Computed values

formula & symmetry & case & functional & density of states within about 0.2 eV of the Fermi energy [states/eV per atom] \\
\hline
PtNiSi2 & Pmn21 & (100) surface, 7.0 Å film & DFT-PBEsol & 0.437 \\